Formula	Space group	System	Functional	Remark	Result
Mo2RhNi	Pmmm	(110) surface, 11.0 Å film	PBEsol	-	density of states within about 0.2 eV of the Fermi level 1.019 states/eV per atom
BaH2Sn2O4	#11	-	mBJ	-	computed widest gap near the Fermi level 2.565 eV; computed gap between filled and empty levels 2.565 eV
beta-K2SO4-type Ba2SiO4	-	-	HSE06	-	computed band gap 6.46 eV
Bi2SnCd	#122	(110) surface, d_slab = 9.5 Å	PBEsol	doubtful: the gap is so narrow that the bands may be crossed or inverted	computed smallest direct gap 0.310 eV
InPtMg	#216	(110) surface, d_slab = 13.4 Å	PBEsol	-	work function 4.05 eV
AsTe2	P-3m1	(11-20) surface, 14.5 Å film	HSE06	-	density of states within about 0.2 eV of the Fermi level 0.439 states/eV per atom
Nb2GaC MAX phase	P63/mmc	(11-20) surface, 7.8 Å film	HSE06	-	work function 3.50 eV
Zr2YN3	#164	(11-20) surface, d_slab = 9.8 Å	LDA	doubtful: it includes the strain energy of another functional's geometry	surface energy 3.04 J/m2